As measured, bulk LiInSe2 (Pna21) has a band gap of 2.86 eV. According to PBE0@PBE, the (0 1 0) face of beta-NaFeO2-type LISe (thickness t = 4.3 Å) has a calculated smallest valence-to-conduction band gap at the same k-point of 3.900 eV.
At the LDA level, the (1 0 0) face of ordered Si1.5Ge0.5C [Imm2] (thickness t = 9.6 Å) shows an ionization potential of 5.50 eV.
According to PBE, TaNbW2O8 [Cmm2] has a ΔEf of -2.25 eV atom⁻¹.
At the LDA level, a 2D form of MgSiTe3 [R3m] (2-layer) (remark: doubtful) shows an E_vac − EF of 5.09 eV.
At the RPBE+D3 level, a thin film exposing the (100) face of gallia (approximately 12 Å thick, with In on the outermost Ga sites) shows an ionization potential of 6.58 eV.
According to PBE+D3(BJ), Rb4HCl3 [P4/mmm] has a calculated maximum gap around the Fermi energy of 3.285 eV and a calculated gap between the highest occupied and lowest unoccupied levels of 3.285 eV.
Measurements on CuInSe2 (I-42d) find an electron affinity of 4.6 eV. According to HSE06, the (110) surface of chalcopyrite CuInSe2 [I-42d] (8.2 Å film) has a conduction band minimum below the vacuum level of 4.10 eV.
At the PBEsol level, B substituting for Si (site 1 of 3) in SnGe6Si3 [Cm] (1 in 9) (remark: doubtful) shows a substitution energy of 0.61 eV.
According to PBEsol, TiAuCu2 [P4/mmm] (remark: without LO-TO splitting) has a maximum zone-center phonon frequency (no LO-TO splitting) of 232 1/cm.
At the HSE06 level, the (1 0 0) face of SnSi2Ge3 [I-4m2] (hydrogen-terminated film, 4.1 Å thick) shows an ionization potential of 5.11 eV.
Experiment gives HfO2 (phase not stated) a formation enthalpy of -1120 kJ/mol, or -3.87 eV/atom (298 K). At the PBE level, rutile hafnium dioxide (remark: doubtful: it includes the strain energy of another functional's geometry) shows a ΔEf of -3.60 eV atom⁻¹.
At the PBEsol level, a neutral Sb monovacancy in NiCuSb2 [P-3m1] (36-atom supercell) shows a DOS near EF (about ±0.4 eV) of 0.415 states/eV per atom.
According to PBE, the (1 1 0) face of RuNi [P4/mmm] (thickness t = 9.2 Å) has a nearest-neighbor distance averaged over all atoms of 2.529 Å, a film thickness (nucleus to nucleus) of 7.199 Å and a shortest interatomic distance of 2.503 Å.
Experiment gives In0.5Ga1.5O3 (alloy) a band gap of 4.55 eV (PLD film). According to HSE06@PBE, a neutral O monovacancy (site 4 of 6) in ordered In0.5Ga1.5O3 [Cm] (30-atom supercell) has a calculated maximum gap around the Fermi energy of 2.640 eV and a calculated gap between the highest occupied and lowest unoccupied levels of 2.640 eV.
According to MACE-MPA-0 (machine-learned potential), a neutral Si interstitial in MoPt2Si3 [Pmc21] (24-atom host supercell, chemical potentials taken from the elemental phases) has an energy of formation of 2.28 eV.
At the PET-OMAD-S (machine-learned potential) level, Nb4C2PS [P-6m2] shows a volume of 13.4 Å³/atom.